PbSnSe2 (R-3m) by DFT-LDA (remark: doubtful: it includes the strain energy of another functional's geometry) -> enthalpy of formation -0.48 eV atom⁻¹
gallium(III) telluride (Ga<sub>2</sub>Te<sub>3</sub>) (Cc) by r²SCAN -> enthalpy of formation -0.40 eV atom⁻¹ [observed: Ga2Te3 (α, F-43m): formation enthalpy -0.495 eV/atom]
Sn<sub>2</sub>AlIn<sub>2</sub>Mg (Ibam) by PET-MAD-S 1.6 (machine-learned potential) -> enthalpy of formation 0.03 eV atom⁻¹
TaVCSe<sub>2</sub> (P3m1), two-dimensional structure, 1L nanosheet by r2SCAN+rVV10 (remark: doubtful: it includes the strain energy of another functional's geometry) -> enthalpy of formation -0.78 eV atom⁻¹
GaCoY (P-62m) by BLYP (remark: doubtful: it includes the strain energy of another functional's geometry) -> enthalpy of formation -0.42 eV atom⁻¹
Mn<sub>2</sub>TiS<sub>6</sub> (C2/m) by DFT-LDA (remark: doubtful: it includes the strain energy of another functional's geometry) -> enthalpy of formation -0.84 eV atom⁻¹
NiMgSi (Pnma) by r²SCAN -> enthalpy of formation -0.43 eV atom⁻¹
Ti<sub>2</sub>MgCaO<sub>6</sub> (Pmn2<sub>1</sub>) by GGA-PBEsol -> enthalpy of formation -3.13 eV atom⁻¹
CaOF (C2/m) by GGA-PBEsol -> enthalpy of formation -3.00 eV atom⁻¹
ZnMg<sub>3</sub>Cu<sub>4</sub>Au (Fmm2) by WC (remark: doubtful: it includes the strain energy of another functional's geometry) -> enthalpy of formation -0.12 eV atom⁻¹
Zn<sub>2</sub>Hg<sub>2</sub>S<sub>2</sub>TeSe (Cm) by PET-MAD-S 1.6+D3(BJ) (machine-learned potential) -> enthalpy of formation -0.50 eV atom⁻¹
Ti<sub>4</sub>TaC<sub>5</sub> (I4/m) by MS-B86bl (remark: doubtful: it includes the strain energy of another functional's geometry) -> enthalpy of formation -0.90 eV atom⁻¹
ordered Cd<sub>0.25</sub>Hg<sub>0.75</sub>Se (P-43m) by mBEEF -> enthalpy of formation -0.32 eV atom⁻¹
Cd<sub>5</sub>Rh<sub>6</sub>Mn (Cmmm) by r²SCAN -> enthalpy of formation -0.13 eV atom⁻¹
Zn<sub>3</sub>Au<sub>2</sub>Y<sub>3</sub> (Cmcm) by r2SCAN+SOC (remark: doubtful: it includes the strain energy of another functional's geometry) -> enthalpy of formation -0.67 eV atom⁻¹
NiY<sub>6</sub>Si<sub>2</sub> (P-62m) by OFR2 -> enthalpy of formation -0.45 eV atom⁻¹
Co<sub>12</sub>TiTa<sub>3</sub> (Immm) by GGA-PBEsol -> enthalpy of formation -0.19 eV atom⁻¹
Au<sub>3</sub>TlO<sub>6</sub> (C2/m), two-dimensional structure, 1L nanosheet by r2SCAN+rVV10 -> enthalpy of formation -0.26 eV atom⁻¹
GaCo<sub>4</sub>CaSrB<sub>3</sub> (C2) by r²SCAN -> enthalpy of formation -0.17 eV atom⁻¹
ReMo<sub>3</sub>TaS<sub>10</sub> (Cm), two-dimensional structure, 1L nanosheet by r2SCAN+rVV10 (remark: doubtful: it includes the strain energy of another functional's geometry) -> enthalpy of formation -0.97 eV atom⁻¹
Zn<sub>2</sub>SrCs<sub>2</sub>Se<sub>4</sub> (C2/m) by HSE -> enthalpy of formation -1.35 eV atom⁻¹
Pt<sub>2</sub>PdTi<sub>3</sub>Ge<sub>2</sub>Si (Amm2) by DFT-LDA (remark: doubtful: it includes the strain energy of another functional's geometry) -> enthalpy of formation -0.86 eV atom⁻¹
AuAg<sub>2</sub>Na<sub>3</sub>C<sub>6</sub> (C2/m) by r²SCAN -> enthalpy of formation 0.25 eV atom⁻¹
Rb2MgFeH6 (P-3m1) by DFT-LDA -> enthalpy of formation -0.40 eV atom⁻¹